{"compound": "fcc Cu(100) with a tetragonal Ti5Te4(110) overlayer, fit 2", "method": "r2SCAN+rVV10", "ideal work of separation [J m⁻²]": 1.53, "shortest interatomic distance across the interface [angstrom]": 2.56, "CPD [eV]": -0.868}
{"compound": "cubic Rb2Se(111) with a HfO2(011) (Pbca) overlayer", "method": "r2SCAN+rVV10", "ideal work of separation [J m⁻²]": 1.08, "shortest interatomic distance across the interface [angstrom]": 2.56, "interface dipole Δ [eV]": 2.12}
{"compound": "hexagonal ZnO(0001)A with a trigonal Sm2O2S(0001) overlayer", "method": "r2SCAN+rVV10", "ideal work of separation [J m⁻²]": 1.87, "shortest interatomic distance across the interface [angstrom]": 1.99, "interface dipole Δ [eV]": 0.975}
{"compound": "Pm-3m LuMg(110) on Pnma NdGaO3(100)", "method": "r2SCAN+rVV10", "remark": "this method failed a lab check: work of separation", "ideal work of separation [J m⁻²]": 2.78}
{"compound": "Pm-3m Rb3AuO(110) on P-4m2 HgCdTe2(100) [zincblende (110)]", "method": "r2SCAN+rVV10", "ideal work of separation [J m⁻²]": 0.489, "shortest interatomic distance across the interface [angstrom]": 1.99, "interface dipole Δ [eV]": -2.74}
{"compound": "P-6m2 TaN(10-11) on Pnma TiB(101)", "method": "r2SCAN+rVV10", "ideal work of separation [J m⁻²]": 6.15, "shortest interatomic distance across the interface [angstrom]": 2.02, "CPD [eV]": -0.0768}
{"compound": "antifluorite Na2O(110) with a tetragonal WO3(001) overlayer", "method": "r2SCAN+rVV10", "ideal work of separation [J m⁻²]": 0.433, "shortest interatomic distance across the interface [angstrom]": 2.23, "interface dipole Δ [eV]": 2.00}
{"compound": "rhombohedral AgScO2(01-12) with a hexagonal LaGa2(10-11) overlayer, fit 2", "method": "r2SCAN+rVV10", "remark": "this method failed a lab check: work of separation", "ideal work of separation [J m⁻²]": 1.55}